an adatom of In on free-standing monolayer 2H-MoSe2 by r2SCAN+rVV10 (remark: not checked against measurements) => formation energy in the neutral charge state (μ_In from bulk In) 1.37 eV
Br-for-Se substitution in a freestanding 2H-phase WSe₂ monolayer by r2SCAN+rVV10 (remark: a lower bound, as the guest's own compounds aren't counted; not checked against measurements) => ΔHf(q = 0), W-rich, Br referenced to its elemental solid 1.03 eV, ΔHf(q = 0), Se-rich, Br referenced to its elemental solid 1.84 eV
interstitial H inside the layer in free-standing monolayer 2H-WS2 by rev-vdW-DF2 (remark: the same atoms are lower as another defect; not checked against measurements) => E_f(q = 0), H₂ gas reference 1.91 eV
interstitial vanadium inside the layer in free-standing monolayer 2H-MoS2 by DFT-HSE06 (remark: the same atoms are lower as another defect; a hybrid suits the metal reservoir poorly; not checked against measurements) => neutral defect formation energy referenced to bcc V 3.47 eV
N substitutional at the S site of freestanding single-layer 1T-PtS₂ by r2SCAN+rVV10 (remark: a lower bound, as the guest's own compounds aren't counted; not checked against measurements) => E^f(q = 0) at the Pt-rich limit, N chemical potential set by gaseous N₂ 2.45 eV, E^f(q = 0) at the S-rich limit, N chemical potential set by gaseous N₂ 3.00 eV
an adatom of S on free-standing monolayer 1T-ZrS2 by rev-vdW-DF2 (remark: not checked against measurements) => neutral-defect formation energy with μ_S from α-S 0.60 eV, ΔEf, neutral charge state, Zr-rich conditions 2.95 eV, ΔEf, neutral charge state, S-rich conditions 0.60 eV
S_Se in free-standing monolayer GaSe by r2SCAN+rVV10 (remark: not checked against measurements) => formation energy when neutral (from α-S and solid Se) -0.18 eV
P-for-Se substitution in suspended single-layer penta-PdSe₂ by r2SCAN+rVV10 (remark: not checked against measurements) => formation energy when neutral (from black P and solid Se) 0.60 eV
Ti substitutional at the S site of freestanding single-layer 1T-SnS₂ by rev-vdW-DF2 (remark: the same atoms are lower as another defect; a lower bound, as the guest's own compounds aren't counted; not checked against measurements) => E_f(q = 0), Sn-rich, μ_Ti = μ(hcp Ti) 0.80 eV, E_f(q = 0), S-rich, μ_Ti = μ(hcp Ti) 1.36 eV
vacancy of B beside an adatom of H in free-standing monolayer h-BN by DFT-HSE06 (remark: not checked against measurements) => neutral formation energy with elemental references H₂ gas and α-boron 7.63 eV
N interstitial inside the layer of free-standing monolayer 2H-MoTe₂ by rev-vdW-DF2 (remark: the same atoms are lower as another defect; not checked against measurements) => E_f(q = 0), N₂ gas reference 1.83 eV
free-standing single layer of 1T-PtSe₂ with one adsorbed titanium atom by DFT-HSE06 (remark: the same atoms are lower as another defect; a hybrid suits the metal reservoir poorly; not checked against measurements) => q = 0 formation energy w.r.t. hcp Ti -0.12 eV